Computed values

Compound & Space group & Method & Result \\
\hline
Na2Pd(NO2)4 & Pna21 & r²SCAN & m$_e$*[010] 1.7 m_0; electron mass parallel to the c-axis 14 m_0; electron effective mass m$_e$* along the a direction 29 m_0 \\
rhombohedral Y$_8$CAs$_3$Te$_3$ & R$\bar{3}$m & r2SCAN+rVV10 & yttrium 4d density of states at the Fermi energy per eV per yttrium atom 1.01; carbon 2p density of states at the Fermi energy per eV per carbon atom 0.045; arsenic 4s density of states at the Fermi energy per eV per arsenic atom 0.003; arsenic 4p density of states at the Fermi energy per eV per arsenic atom 0.081; tellurium 5s density of states at the Fermi energy per eV per tellurium atom 0.005; tellurium 5p density of states at the Fermi energy per eV per tellurium atom 0.094 \\